Calculated properties

When As1 Ba1 Ca1 H1 (P63mc, hexagonal) is calculated with HSE, the V/N is 28 Å³ per atom.